Calculated properties

| Compound | Symmetry | System | Method | Remark | Result |
|---|---|---|---|---|---|
| HfZrO<sub>4</sub> | #4 | silver interstitial defect (Ag<sub>i</sub>), ordered alloy | r²SCAN | the guest may have taken a host atom's site; this charge state isn't settled | Q<sub>Bader</sub>(Ag), q = -3 -0.83 e |
| Al<sub>4</sub>Sb<sub>3</sub>As | #215 | silver-on-aluminum substitution (AgAl), ordered alloy | r2SCAN+rVV10 | this charge state isn't settled | Q<sub>Bader</sub>(Ag), q = 0 -0.05 e |